Computed values

Within DFT (PBEsol), ordered Mg₀.₂₅Zn₀.₇₅S₀.₇₅Te₀.₂₅ [P3m1] is found to have a volume of 22 Å³ per atom.
Within DFT (PBEsol), barium magnesium fluoride [Cmcm] is found to have a bulk modulus of 55 GPa. In the lab, BaMgF4 (orthorhombic, Cmc21) shows a bulk modulus of 60.65 GPa (293 K, adiabatic, Hill average of single-crystal constants, ultrasonic pulse).
Within r2SCAN+rVV10, V₂W₄C₃N₃ [P3m1] is found to have a formation energy of -0.5 eV per atom.
Ni₂VSi [Pmc2₁] was studied in DFT (r2SCAN), where its volume equals 12 Å³ per atom.